At the r²SCAN+U level, layered LiFeO2 (space group R-3m) shows an elastic stiffness constant C11 of 318 GPa, an elastic stiffness constant C12 of 92.0 GPa, an elastic stiffness constant C13 of 46.5 GPa, an elastic stiffness constant C33 of 210 GPa, an elastic stiffness constant C44 of 52.7 GPa and an elastic stiffness constant C14 of -22.6 GPa.
According to r²SCAN, La2CoCu2 (space group C2/m) has an elastic stiffness constant C46 of -4.8 GPa.
At the r²SCAN+U level, BaMnGaF7 (space group C2/c) shows an elastic stiffness constant C46 of -5.7 GPa.
At the r²SCAN level, Sr2Mg2Ga (space group C2/c) shows an elastic stiffness constant C46 of -0.8 GPa.
At the r²SCAN level, G-phase Zr6Co16Ge7 shows an elastic stiffness constant C11 of 320 GPa, an elastic stiffness constant C12 of 103 GPa and an elastic stiffness constant C44 of 97.5 GPa.
At the r²SCAN+rVV10 level, BaSc2Te4 (space group Pnma) shows an elastic stiffness constant C44 of 32.8 GPa, an elastic stiffness constant C55 of 23.2 GPa and an elastic stiffness constant C66 of 27.6 GPa.
At the r²SCAN+U level, Sr5Cr3F19 (space group P1) shows an elastic stiffness constant C11 of 127 GPa, an elastic stiffness constant C12 of 26.7 GPa, an elastic stiffness constant C13 of 19.3 GPa, an elastic stiffness constant C22 of 85.4 GPa, an elastic stiffness constant C23 of 50.9 GPa and an elastic stiffness constant C33 of 87.6 GPa.
According to r²SCAN, Mg4Ni2Ga3 (space group C2/m) has an elastic stiffness constant C11 of 107 GPa, an elastic stiffness constant C12 of 52.0 GPa, an elastic stiffness constant C13 of 40.7 GPa, an elastic stiffness constant C22 of 171 GPa, an elastic stiffness constant C23 of 53.6 GPa and an elastic stiffness constant C33 of 116 GPa.
According to r²SCAN+U, V2O3 (space group P1) has an elastic stiffness constant C11 of 323 GPa, an elastic stiffness constant C12 of 162 GPa, an elastic stiffness constant C13 of 154 GPa, an elastic stiffness constant C22 of 282 GPa, an elastic stiffness constant C23 of 174 GPa and an elastic stiffness constant C33 of 400 GPa.
At the r²SCAN+rVV10 level, La4C2Br5 (space group Immm) shows an elastic stiffness constant C11 of 79.0 GPa, an elastic stiffness constant C12 of 37.4 GPa, an elastic stiffness constant C13 of 4.3 GPa, an elastic stiffness constant C22 of 84.0 GPa, an elastic stiffness constant C23 of 10.4 GPa and an elastic stiffness constant C33 of 75.8 GPa.
At the r²SCAN level, HfNiZn2 (space group Cmcm) shows an elastic stiffness constant C11 of 187 GPa, an elastic stiffness constant C12 of 114 GPa, an elastic stiffness constant C13 of 136 GPa, an elastic stiffness constant C22 of 220 GPa, an elastic stiffness constant C23 of 104 GPa and an elastic stiffness constant C33 of 159 GPa.
At the r²SCAN+rVV10 level, Tl2SiS3 (space group P-1) shows an elastic stiffness constant C24 of 2.3 GPa, an elastic stiffness constant C25 of -2.2 GPa, an elastic stiffness constant C26 of 7.4 GPa, an elastic stiffness constant C34 of -4.3 GPa, an elastic stiffness constant C35 of 2.6 GPa and an elastic stiffness constant C36 of -3.6 GPa.
According to r²SCAN+rVV10, C30H22 (space group P-1) has an elastic stiffness constant C11 of 14.0 GPa, an elastic stiffness constant C12 of 10.1 GPa, an elastic stiffness constant C13 of 6.3 GPa, an elastic stiffness constant C22 of 15.8 GPa, an elastic stiffness constant C23 of 8.3 GPa and an elastic stiffness constant C33 of 22.7 GPa.
According to r²SCAN+rVV10, C16H12N2NiO5 (space group P-1) has an elastic stiffness constant C45 of -6.7 GPa, an elastic stiffness constant C46 of -3.3 GPa and an elastic stiffness constant C56 of 0.9 GPa.
At the r²SCAN level, alpha-Zr2O(PO4)2 (space group C2/m) shows an elastic stiffness constant C11 of 129 GPa, an elastic stiffness constant C12 of 77.0 GPa, an elastic stiffness constant C13 of 24.2 GPa, an elastic stiffness constant C22 of 389 GPa, an elastic stiffness constant C23 of 57.9 GPa and an elastic stiffness constant C33 of 138 GPa.
At the r²SCAN level, Nb2MoIn (space group P4/mmm) shows an elastic stiffness constant C11 of 240 GPa, an elastic stiffness constant C12 of 129 GPa, an elastic stiffness constant C13 of 146 GPa, an elastic stiffness constant C33 of 182 GPa, an elastic stiffness constant C44 of 85.7 GPa and an elastic stiffness constant C66 of 87.0 GPa.
According to r²SCAN, MgNi4Ag (space group F-43m) has an elastic stiffness constant C11 of 233 GPa, an elastic stiffness constant C12 of 109 GPa and an elastic stiffness constant C44 of 80.3 GPa.
According to r²SCAN, YZnF5 (space group C2/c) has an elastic stiffness constant C44 of 36.3 GPa, an elastic stiffness constant C55 of 61.7 GPa, an elastic stiffness constant C66 of 20.9 GPa, an elastic stiffness constant C15 of 62.1 GPa, an elastic stiffness constant C25 of -17.5 GPa and an elastic stiffness constant C35 of -17.0 GPa.
At the r²SCAN level, BaAl2GeO6 (space group C2/c) shows an elastic stiffness constant C44 of 36.5 GPa, an elastic stiffness constant C55 of 42.1 GPa, an elastic stiffness constant C66 of 45.2 GPa, an elastic stiffness constant C15 of 9.6 GPa, an elastic stiffness constant C25 of 3.1 GPa and an elastic stiffness constant C35 of 4.4 GPa.
According to r²SCAN, CaCuCrSe3 (space group P21/m) has an elastic stiffness constant C46 of -0.2 GPa.
According to r²SCAN, Sr13Pt2 (space group P-1) has an elastic stiffness constant C44 of 11.4 GPa, an elastic stiffness constant C55 of 8.7 GPa, an elastic stiffness constant C66 of 8.5 GPa, an elastic stiffness constant C14 of 0.9 GPa, an elastic stiffness constant C15 of -2.3 GPa and an elastic stiffness constant C16 of 2.4 GPa.
According to r²SCAN, TiCu5Sn2 (space group P4/mmm) has an elastic stiffness constant C11 of 208 GPa, an elastic stiffness constant C12 of 71.1 GPa, an elastic stiffness constant C13 of 115 GPa, an elastic stiffness constant C33 of 149 GPa, an elastic stiffness constant C44 of 58.7 GPa and an elastic stiffness constant C66 of 25.1 GPa.
At the r²SCAN+rVV10 level, Sr2CaPd3Sb4 (space group P-4m2) shows an elastic stiffness constant C11 of 83.9 GPa, an elastic stiffness constant C12 of 60.3 GPa, an elastic stiffness constant C13 of 61.1 GPa, an elastic stiffness constant C33 of 98.3 GPa and an elastic stiffness constant C66 of 24.9 GPa.
According to r²SCAN+U, MgMn2(BO3)2 (space group R3) has an elastic stiffness constant C15 of 1.7 GPa.
At the r²SCAN level, Sr2ZnGa4Ge3 (space group P-4m2) shows an elastic stiffness constant C11 of 78.6 GPa, an elastic stiffness constant C12 of 60.7 GPa, an elastic stiffness constant C13 of 34.6 GPa, an elastic stiffness constant C33 of 104 GPa, an elastic stiffness constant C44 of 37.7 GPa and an elastic stiffness constant C66 of 24.4 GPa.
According to r²SCAN, ScRuIrAl (space group F-43m) has an elastic stiffness constant C11 of 328 GPa, an elastic stiffness constant C12 of 130 GPa and an elastic stiffness constant C44 of 81.8 GPa.
At the r²SCAN level, Y6MnSi2S14 (space group P3) shows an elastic stiffness constant C11 of 125 GPa, an elastic stiffness constant C12 of 42.1 GPa, an elastic stiffness constant C13 of 58.0 GPa, an elastic stiffness constant C33 of 86.2 GPa, an elastic stiffness constant C44 of 44.9 GPa and an elastic stiffness constant C14 of 1.9 GPa.
At the r²SCAN level, SiBPN4 (space group R3) shows an elastic stiffness constant C15 of 2.3 GPa.
According to r²SCAN, BiMg2O4 (space group C2/m) has an elastic stiffness constant C44 of 63.6 GPa, an elastic stiffness constant C55 of 54.5 GPa, an elastic stiffness constant C66 of 51.1 GPa, an elastic stiffness constant C15 of 12.0 GPa, an elastic stiffness constant C25 of 1.8 GPa and an elastic stiffness constant C35 of 10.9 GPa.
At the r²SCAN+rVV10 level, NiPtTe3 (space group R-3m) shows an elastic stiffness constant C11 of 146 GPa, an elastic stiffness constant C12 of 69.2 GPa, an elastic stiffness constant C13 of 29.1 GPa, an elastic stiffness constant C33 of 50.6 GPa, an elastic stiffness constant C44 of 29.1 GPa and an elastic stiffness constant C14 of 19.6 GPa.
According to r²SCAN, Ba3MoO6 (space group P21/c) has an elastic stiffness constant C11 of 142 GPa, an elastic stiffness constant C12 of 104 GPa, an elastic stiffness constant C13 of 75.7 GPa, an elastic stiffness constant C22 of 138 GPa, an elastic stiffness constant C23 of 62.2 GPa and an elastic stiffness constant C33 of 165 GPa.
According to r²SCAN+rVV10, BaO (space group P63/mmc) has an elastic stiffness constant C11 of 76.2 GPa, an elastic stiffness constant C12 of 69.5 GPa, an elastic stiffness constant C13 of 39.4 GPa, an elastic stiffness constant C33 of 118 GPa and an elastic stiffness constant C44 of 26.3 GPa.